Calculated properties

At the DFT (PBEsol) level, a (100) slab of layered perovskite Sr₂RuO₄ [I4/mmm, tetragonal] (7.7 Å slab) shows a surface energy of 1.12 J/m².
According to DFT (r2SCAN), a (100) slab of LaFeSi₂ [Cmcm, orthorhombic] (8.2 Å slab) has a surface energy of 1.30 J/m².
According to EAM (force field), a (010) slab of AgAl₃ [Pmmn, orthorhombic] (8.0 Å slab) has a surface energy of 0.96 J/m².
At the hybrid DFT (HSE06) level, a (110) slab of Sc₃Ru₂Al [P4/mmm, tetragonal] (9.1 Å slab) (remark: doubtful: it includes the strain energy of another functional's geometry) shows a surface energy of 1.93 J/m².
At the DFT (LDA) level, a (0001) slab of TiZn₃ [P6₃/mmc, hexagonal] (10.7 Å slab) (remark: doubtful: it includes the strain energy of another functional's geometry) shows a surface energy of 1.75 J/m².
According to DFT (PBEsol), a (110) slab of Pt₅Al [P4/mmm, tetragonal] (3.9 Å slab) has a surface energy of 2.10 J/m².
According to MS1, a (11-20) slab of LaAuSi [P-6m2, hexagonal] (10.8 Å slab) (remark: doubtful: it includes the strain energy of another functional's geometry) has a surface energy of 1.24 J/m².
According to hybrid DFT (HSE06), a (100) slab of Hf₂Co₂In [P4/mbm, tetragonal] (7.1 Å slab) (remark: doubtful: it includes the strain energy of another functional's geometry) has a surface energy of 1.98 J/m².
According to TM, a (10-10) slab of Y₃Pt₂AgIn₃ [P-62m, hexagonal] (6.7 Å slab) (remark: doubtful: it includes the strain energy of another functional's geometry) has a surface energy of 1.65 J/m².
According to hybrid DFT (HSE06), a (110) slab of MgHfIr₂ [P4/mmm, tetragonal] (4.5 Å slab) (remark: doubtful: it includes the strain energy of another functional's geometry) has a surface energy of 2.05 J/m².
At the MACE-MPA-0 (machine-learned potential) level, a (001) slab of CaAgGe₂ [Pnma, orthorhombic] (11.1 Å slab) shows a surface energy of 0.45 J/m².
At the HSE12s level, a (010) slab of BeZnS₂ [Pmn2₁, orthorhombic] (14.5 Å slab) (remark: doubtful: it includes the strain energy of another functional's geometry) shows a surface energy of 0.56 J/m².
According to SCAN+rVV10, a (110) slab of Zn₂SnO₄ [Cmmm, orthorhombic] (4.8 Å slab) (remark: doubtful: it includes the strain energy of another functional's geometry) has a surface energy of 0.73 J/m².
According to EAM (force field), the (11-20) surface of Ta7Mo [R-3m] (9.2 Å film) has a surface energy of 2.03 J/m².
According to PET-MAD-S 1.6 (machine-learned potential), the (10-10) surface of ZrNiGa [P-62m] (17.7 Å film) has a surface energy of 2.26 J/m².
At the rev-vdW-DF2 level, the (110) surface of PbClBr [Pnma] (7.8 Å film) (remark: doubtful: it includes the strain energy of another functional's geometry) shows a surface energy of 0.32 J/m².
At the DFT (PBEsol) level, the (001) surface of ScGaO3 [C2/c] (5.3 Å film) shows a surface energy of 1.32 J/m².
According to DFT (r2SCAN), a (001) slab of MoSn₂O₆ [P4₂/mnm, tetragonal] (4.9 Å slab) has a surface energy of 1.60 J/m².
At the DFT (LDA) level, a (110) slab of IrCuO₄ [I4₁md, tetragonal] (6.6 Å slab) (remark: doubtful: it includes the strain energy of another functional's geometry) shows a surface energy of 1.89 J/m².
At the DFT (PBEsol) level, a (110) slab of FeCoPdNi [P4mm, tetragonal] (7.2 Å slab) shows a surface energy of 2.26 J/m².
At the DFT (r2SCAN) level, a (100) slab of Zr₂Zn₃ [P4/mbm, tetragonal] (6.5 Å slab) shows a surface energy of 1.83 J/m².
According to r2SCAN+rVV10, a (10-10) slab of TiTaAl [P6₃/mmc, hexagonal] (15.8 Å slab) has a surface energy of 2.77 J/m².
According to PET-OMat-S (machine-learned potential), a (11-20) slab of La₂Rh [R-3m, rhombohedral] (10.6 Å slab) has a surface energy of 0.77 J/m².
At the BEEF-vdW level, a (001) slab of NbRuP [Pnma, orthorhombic] (14.3 Å slab) (remark: doubtful: it includes the strain energy of another functional's geometry) shows a surface energy of 2.68 J/m².